{"formula": "Pb2HfSnO6", "sg": "P4/mmm", "xc": "rSCAN", "remark": "doubtful: it includes the strain energy of another functional's geometry", "ΔE_f [eV/atom]": -2.26}
{"formula": "Pb4SnS5", "sg": "R-3m", "xc": "SOGGA11", "remark": "doubtful: it includes the strain energy of another functional's geometry", "ΔE_f [eV/atom]": -0.41}
{"formula": "monoclinic S₅Se₃Sn₃W", "sg": "Cm", "xc": "mBEEF", "remark": "doubtful: it includes the strain energy of another functional's geometry", "ΔE_f [eV/atom]": -0.31}
{"formula": "RuIn3", "sg": "P42/mnm", "xc": "GGA-PBEsol", "ΔE_f [eV/atom]": -0.15}